Simulation summary

| crystal | space group | system | theory | remark | result | measured |
|---|---|---|---|---|---|---|
| intermetallic SrPtZn2Ga | #44 | - | PET-MAD-S 1.6 (machine-learned potential) | - | incompressibility 68 GPa | - |
| 2H-NbS2 | P63/mmc | +2.25% shear strain between [1-100] and [0001] | HSE06+D3(BJ) | - | electronic density of states near the Fermi level (within about 0.2 eV) 0.708 states/eV per atom; ΔE vs. the undeformed cell 0.759 meV/atom; shear stress 0.603 GPa | - |
| zirconium vanadium nitride ZrV5N6 | #164 | - | PET-OMAD-S (machine-learned potential) | - | atomic volume 9.0 Å³/atom | - |
| zinc-blende ZnS | - | +1% uniaxial strain along [001] | PBEsol | - | ε(0) 9.0 | unstrained ZnS (cubic (-43m), F-43m): static permittivity = 8.37 |
| RuCoNiAl3 | P4mm | -2% biaxial strain in the (001) plane | MS-B86bl | - | atomic volume 12.0 Å³/atom | - |
| tantalum germanide TaGe2 | #70 | - | HSE06 | - | ΔHf -0.23 eV/atom | - |
| intermetallic Pt3AuInSn | #156 | - | LDA | - | electronic density of states near the Fermi level (within about 0.2 eV) 0.423 states/eV per atom | - |
| intermetallic LiMoOsIn | #216 | - | HSE06 | - | calculated energy band gap 0.00 eV | - |
| Cs6Au2IBr3 | #5 | - | r2SCAN | - | highest Gamma-point phonon wavenumber of the calculated cell 85.29 cm^-1; mixing energy relative to Cs3AuI2 and Cs3AuBr2 in the Immm structure 2.421 meV/atom | - |
| B11 TiAu | - | - | PBEsol | - | ΔHf -0.48 eV/atom | - |
| InGa3Al2Sb6 | Pmm2 | - | LDA | doubtful: the gap is so narrow that the bands may be inverted | hole conductivity effective mass (directional harmonic mean) 0.066 m₀ | - |
| intermetallic Ti3NbZn2 | #123 | - | PBEsol+SOC | - | electronic density of states near the Fermi level (within about 0.2 eV) 1.040 states/eV per atom | - |
| In4GaP3As2 | #160 | -1.5% uniaxial strain along [11-20] | MACE-MPA-0 (machine-learned potential) | - | atomic volume 26.6 Å³/atom | - |
| RbLi2BiBr5Cl | #1 | - | PBEsol | - | atomic volume 33.2 Å³/atom | - |
| titanium telluride TiTe2 | #139 | - | r2SCAN+SOC | - | electronic density of states near the Fermi level (within about 0.2 eV) 0.692 states/eV per atom; maximum spin magnetic moment on a single atom 1.338 μ_B; largest orbital moment magnitude on any atom 0.024 μ_B | - |
| In2Ga2Te5S | Cm | - | PBEsol+D3(BJ) | - | calculated energy band gap 0.22 eV | - |
| sodium scandium copper chloride NaScCu2Cl6 | #148 | - | HSEsol+SOC | - | Voigt–Reuss–Hill shear modulus 10.18 GPa; Hill-averaged Young's modulus 26.93 GPa; highest Gamma-point phonon wavenumber of the calculated cell 316.5 cm^-1; Poisson's ratio νH in the Hill approximation 0.323; polycrystalline P-wave velocity 3.597 km s⁻¹; vt (polycrystal) 1.839 km s⁻¹ | - |
| intermetallic Cd4ZnGa | #123 | - | PBEsol | - | incompressibility 61 GPa | - |
| Hf2ZrS4Se2 | #8 | - | rev-vdW-DF2 | - | calculated energy band gap 0.74 eV | - |
| rubidium chromium sulfide RbCrS2 | #160 | -2% biaxial strain in the (10-10) plane | SevenNet-l3i5 (machine-learned potential) | - | atomic volume 21.3 Å³/atom | - |
| Li2CdSiSe4 | #121 | - | PET-OMAD-S (machine-learned potential) | - | ΔHf -0.80 eV/atom | - |
| ordered Sn0.25Si0.25Ge0.5 | #156 | - | SG4 | without LO-TO splitting | maximum zone-center phonon frequency (no LO-TO splitting) 387 cm^-1 | - |
| chromium boride CrB3 | #166 | - | TM | - | atomic volume 7.8 Å³/atom | - |
| lanthanum silver oxide LaAgO3 | #40 | - | HSE06 | - | calculated energy band gap 2.73 eV | - |